DFT results

compound  space group  observed  method  calculated energy gap [eV]
ThZnAs<sub>2</sub>  P3m1, #156  -  HSE06  1.3
PtS2  P21/c  PtS2 (P-3m1): band gap 0.95 eV (layer-type structure)  r2SCAN+D4  1.7
AuPH  R-3m  -  HSE06  2.4
RbBaGdH<sub>6</sub>  P-3, #147  -  r2SCAN  1.6